{"formula": "aqueous reaction H2O + SiH3(OSiH3) → SiH3(OH) + SiH3(OH)", "case": "purely implicit solvation in pure water, undissociated molecules at 1 M", "xc": "LC-ωPBE-D3(BJ)/SMD//B3LYP-D4", "remark": "checked against only a few measurements", "Gibbs free energy change for the reaction at 25 °C [kJ/mol]": 7.9}
{"formula": "the aqueous reaction HF + GeHF(SiH3)2 → GeHF2(SiH3) + SiH4", "case": "undissociated molecules at 1 mol/L in pure water, no explicit solvent", "xc": "ωB97M-V/C-PCM//B3LYP-D4", "remark": "checked against only a few measurements", "Gibbs free energy change for the reaction at 25 °C [kJ/mol]": -55.7}
{"formula": "the aqueous reaction CH3C(O)OOH + [SiH2(BH3)(SiH2OH)]⁻ → CH3COOH + [SiH2(BH3)(OSiH2OH)]⁻", "case": "undissociated molecules at 1 mol/L in pure water, no explicit solvent", "xc": "DLPNO-CCSD(T)/CBS//B3LYP-D4 plus ωB97M-V/SMD solvation", "remark": "checked against only a few measurements", "Gibbs free energy change for the reaction at 25 °C [kJ/mol]": -542.8}
{"formula": "[BF₃(OH)]⁻ + H₂O → [BF₂(OH)₂]⁻ + HF (in water)", "case": "purely implicit solvation in pure water, undissociated molecules at 1 M", "xc": "r2SCAN-D4/SMD//B3LYP-D4", "remark": "ωB97M-V favors borates' fluorination far too much, to judge by measurements; the continuum hydrates HF too weakly", "Gibbs free energy change for the reaction at 25 °C [kJ/mol]": 53.7}
{"formula": "aqueous reaction CH3C(O)OOH + H8OSi4 (SMILES O[SiH]1[SiH2][SiH2][SiH2]1) → CH3COOH + H8O2Si4 (SMILES O[SiH]1O[SiH2][SiH2][SiH2]1)", "case": "purely implicit solvation in pure water, undissociated molecules at 1 M", "xc": "DLPNO-CCSD(T)/CBS//B3LYP-D4 plus ωB97M-V/SMD solvation", "remark": "checked against only a few measurements", "Gibbs free energy change for the reaction at 25 °C [kJ/mol]": -558.7}
{"formula": "HF + InCl₂(AsH₂)(H₂O) → AsH₃ + InFCl₂(H₂O) (in water)", "case": "purely implicit solvation in pure water, undissociated molecules at 1 M", "xc": "PBE0-D3(BJ)/SMD//B3LYP-D4", "remark": "checked against only a few measurements; the continuum hydrates HF too weakly", "Gibbs free energy change for the reaction at 25 °C [kJ/mol]": 27.5}
{"formula": "aqueous reaction between B(OH)₂(OB(OH)₂) and H₃PO₄ that yields P(O)(OH)₂(OB(OH)₂) plus B(OH)₃", "case": "purely implicit solvation in pure water, undissociated molecules at 1 M", "xc": "ωB97M-V/C-PCM//B3LYP-D4", "remark": "checked against only a few measurements", "Gibbs free energy change for the reaction at 25 °C [kJ/mol]": 1.1}
{"formula": "the aqueous reaction HF + GeHF(GeH3)2 → GeF2(GeH3)2 + H2", "case": "undissociated molecules at 1 mol/L in pure water, no explicit solvent", "xc": "LC-ωPBE-D3(BJ)/SMD//B3LYP-D4", "remark": "checked against only a few measurements; the continuum hydrates HF too weakly", "Gibbs free energy change for the reaction at 25 °C [kJ/mol]": -40.5}
{"formula": "aqueous reaction H2O2 + [Si(OH)3(OGa(OH)3)]⁻ → [Ga(OH)3(OOH)]⁻ + Si(OH)4", "case": "purely implicit solvation in pure water, undissociated molecules at 1 M", "xc": "ωB97M-V/SMD//B3LYP-D4", "remark": "checked against only a few measurements", "Gibbs free energy change for the reaction at 25 °C [kJ/mol]": 21.3, "electronic reaction energy [kJ/mol]": 36.8}
{"formula": "aqueous-phase reaction of H₃PO₄ with Al(OH)₂(SbH₂)(H₂O) to form P(O)(OH)₂(OAl(OH)₂(H₂O)) and SbH₃", "case": "purely implicit solvation in pure water, undissociated molecules at 1 M", "xc": "LC-ωPBE-D3(BJ)/SMD//B3LYP-D4", "remark": "checked against only a few measurements", "Gibbs free energy change for the reaction at 25 °C [kJ/mol]": -118.7}
{"formula": "conversion of SiF₃(N(SiH₃)₂) and H₂O into SiF₃(OH) and SiH₃(NHSiH₃) in water", "case": "purely implicit solvation in pure water, undissociated molecules at 1 M", "xc": "LC-ωPBE-D3(BJ)/SMD//B3LYP-D4", "remark": "checked against only a few measurements", "Gibbs free energy change for the reaction at 25 °C [kJ/mol]": -33.6}
{"formula": "H₂O₂ + GeHF(SiH₃)₂ → H₂O + GeHF(SiH₃)(OSiH₃) (in water)", "case": "purely implicit solvation in pure water, undissociated molecules at 1 M", "xc": "ωB97M-V/C-PCM//B3LYP-D4", "remark": "checked against only a few measurements", "Gibbs free energy change for the reaction at 25 °C [kJ/mol]": -442.8}
{"formula": "HF + Si(OH)(OSiH₃)₃ → SiH₃(OH) + SiF(OH)(OSiH₃)₂ (in water)", "case": "purely implicit solvation in pure water, undissociated molecules at 1 M", "xc": "DLPNO-CCSD(T)/CBS//B3LYP-D4 plus ωB97M-V/SMD solvation", "remark": "checked against only a few measurements; the continuum hydrates HF too weakly", "Gibbs free energy change for the reaction at 25 °C [kJ/mol]": -26.2}
{"formula": "the aqueous reaction HBr + Ga(OH)2(AsH2)(H2O) → AsH3 + GaBr(OH)2(H2O)", "case": "undissociated molecules at 1 mol/L in pure water, no explicit solvent", "xc": "ωB97M-V/C-PCM//B3LYP-D4", "remark": "checked against only a few measurements", "Gibbs free energy change for the reaction at 25 °C [kJ/mol]": -74.0}
{"formula": "H₂O + SiHF(OH)₂ → SiF(OH)₃ + H₂ (in water)", "case": "purely implicit solvation in pure water, undissociated molecules at 1 M", "xc": "LC-ωPBE-D3(BJ)/SMD//B3LYP-D4", "remark": "checked against only a few measurements", "Gibbs free energy change for the reaction at 25 °C [kJ/mol]": -82.7}
{"formula": "HF + GaCl₂(SbH₂)(H₂O) → GaFCl₂(H₂O) + SbH₃ (in water)", "case": "purely implicit solvation in pure water, undissociated molecules at 1 M", "xc": "ωB97M-V/C-PCM//B3LYP-D4", "remark": "checked against only a few measurements", "Gibbs free energy change for the reaction at 25 °C [kJ/mol]": -23.0}
{"formula": "H₂O + GeH₂(SiH₃)₂ → H₂ + GeH(OH)(SiH₃)₂ (in water)", "case": "purely implicit solvation in pure water, undissociated molecules at 1 M", "xc": "ωB97M-V/C-PCM//B3LYP-D4", "remark": "checked against only a few measurements", "Gibbs free energy change for the reaction at 25 °C [kJ/mol]": 8.3}
{"formula": "the aqueous reaction HF + SiF2(OH)(OSiF3) → SiF4 + SiF2(OH)2", "case": "undissociated molecules at 1 mol/L in pure water, no explicit solvent", "xc": "ωB97M-V/C-PCM//B3LYP-D4", "remark": "checked against only a few measurements", "Gibbs free energy change for the reaction at 25 °C [kJ/mol]": -19.7}
{"formula": "solution reaction H₂O₂ + Hf(OH)₃(OHf(OH)₃) → Hf(OH)₃(OOH) + Hf(OH)₄ (solvent: water)", "case": "purely implicit solvation in pure water, undissociated molecules at 1 M", "xc": "DLPNO-CCSD(T)/CBS//B3LYP-D4 plus ωB97M-V/SMD solvation", "remark": "checked against only a few measurements", "Gibbs free energy change for the reaction at 25 °C [kJ/mol]": 5.5}
{"formula": "aqueous reaction CH3COOH + Ga(OH)2(AsH2)(H2O) → Ga(OH)2(OC(O)(CH3))(H2O) + AsH3", "case": "purely implicit solvation in pure water, undissociated molecules at 1 M", "xc": "PBE0-D3(BJ)/SMD//B3LYP-D4", "remark": "checked against only a few measurements", "Gibbs free energy change for the reaction at 25 °C [kJ/mol]": -12.5}
{"formula": "H₂O + GeHF(SiH₃)₂ → H₂ + GeF(OH)(SiH₃)₂ (in water)", "case": "purely implicit solvation in pure water, undissociated molecules at 1 M", "xc": "r2SCAN-D4/SMD//B3LYP-D4", "remark": "checked against only a few measurements", "Gibbs free energy change for the reaction at 25 °C [kJ/mol]": -20.9}
{"formula": "solution reaction HCl + Zr(OH)₃(NHZr(OH)₃) → Zr(OH)₃(NH₂) + ZrCl(OH)₃ (solvent: water)", "case": "purely implicit solvation in pure water, undissociated molecules at 1 M", "xc": "ωB97M-V/C-PCM//B3LYP-D4", "remark": "checked against only a few measurements", "Gibbs free energy change for the reaction at 25 °C [kJ/mol]": -121.9}
{"formula": "HF + Si(OSiH₃)₃(NHSiH₃) → SiF(OSiH₃)₃ + SiH₃(NH₂) (in water)", "case": "purely implicit solvation in pure water, undissociated molecules at 1 M", "xc": "ωB97M-V/SMD//B3LYP-D4", "remark": "checked against only a few measurements; the continuum hydrates HF too weakly", "Gibbs free energy change for the reaction at 25 °C [kJ/mol]": -66.6, "electronic reaction energy [kJ/mol]": -57.2}
{"formula": "solution reaction H₂O₂ + Ti(OH)₃(OTi(OH)₃) → Ti(OH)₃(OOH) + Ti(OH)₄ (solvent: water)", "case": "purely implicit solvation in pure water, undissociated molecules at 1 M", "xc": "PBE0-D3(BJ)/SMD//B3LYP-D4", "remark": "checked against only a few measurements", "Gibbs free energy change for the reaction at 25 °C [kJ/mol]": 14.6}
{"formula": "aqueous-phase reaction between H₃PO₄ and Si(OH)(SiH₃)₃ giving Si(SiH₃)₃(OP(O)(OH)₂) and H₂O", "case": "purely implicit solvation in pure water, undissociated molecules at 1 M", "xc": "PBE0-D3(BJ)/SMD//B3LYP-D4", "remark": "checked against only a few measurements", "Gibbs free energy change for the reaction at 25 °C [kJ/mol]": 0.4}
{"formula": "aqueous reaction HF + H14F2Si10 (SMILES F[Si]1(F)[SiH]2[SiH2][SiH]3[SiH2][SiH]([SiH2]2)[SiH2][SiH]1[SiH2]3) → H15F3Si10 (SMILES F[Si](F)(F)[SiH]1[SiH2][SiH]2[SiH2][SiH2][SiH2][SiH]([SiH2]2)[SiH2]1)", "case": "purely implicit solvation in pure water, undissociated molecules at 1 M", "xc": "DLPNO-CCSD(T)/CBS//B3LYP-D4 plus ωB97M-V/SMD solvation", "remark": "checked against only a few measurements; the continuum hydrates HF too weakly", "Gibbs free energy change for the reaction at 25 °C [kJ/mol]": -105.7}
{"formula": "aqueous-phase reaction of CH₃COOH with SiF₂(OH)(OSiH₃) to form SiF₂(OH)(OC(O)(CH₃)) and SiH₃(OH)", "case": "purely implicit solvation in pure water, undissociated molecules at 1 M", "xc": "ωB97M-V/C-PCM//B3LYP-D4", "remark": "checked against only a few measurements", "Gibbs free energy change for the reaction at 25 °C [kJ/mol]": 35.4}
{"formula": "aqueous reaction HF + H10OSi5 (SMILES O[SiH]1[SiH2][SiH2][SiH2][SiH2]1) → SiHF(OH)(SiH2SiH2SiH2SiH3)", "case": "purely implicit solvation in pure water, undissociated molecules at 1 M", "xc": "LC-ωPBE-D3(BJ)/SMD//B3LYP-D4", "remark": "checked against only a few measurements; the continuum hydrates HF too weakly", "Gibbs free energy change for the reaction at 25 °C [kJ/mol]": -111.5}
{"formula": "the aqueous reaction SiF3(OSiF3) + H2O → SiF3(OH) + SiF3(OH)", "case": "undissociated molecules at 1 mol/L in pure water, no explicit solvent", "xc": "LC-ωPBE-D3(BJ)/SMD//B3LYP-D4", "remark": "checked against only a few measurements", "Gibbs free energy change for the reaction at 25 °C [kJ/mol]": -13.9}
{"formula": "the aqueous reaction SiF(OSiH3)3 + H2SO4 → SiF(OSiH3)2(OS(O)2(OH)) + SiH3(OH)", "case": "undissociated molecules at 1 mol/L in pure water, no explicit solvent", "xc": "LC-ωPBE-D3(BJ)/SMD//B3LYP-D4", "remark": "checked against only a few measurements", "Gibbs free energy change for the reaction at 25 °C [kJ/mol]": 31.7}
{"formula": "the aqueous reaction HF + GeH2(OH)(GeH3) → GeH4 + GeH2F(OH)", "case": "undissociated molecules at 1 mol/L in pure water, no explicit solvent", "xc": "PBE0-D3(BJ)/SMD//B3LYP-D4", "remark": "checked against only a few measurements; the continuum hydrates HF too weakly", "Gibbs free energy change for the reaction at 25 °C [kJ/mol]": -36.7}
{"formula": "aqueous-phase reaction between H₃PO₄ and Si(OH)(NHSiH₃)₃ giving Si(OH)(NHSiH₃)₂(OP(O)(OH)₂) and SiH₃(NH₂)", "case": "purely implicit solvation in pure water, undissociated molecules at 1 M", "xc": "r2SCAN-D4/SMD//B3LYP-D4", "remark": "checked against only a few measurements", "Gibbs free energy change for the reaction at 25 °C [kJ/mol]": -40.9}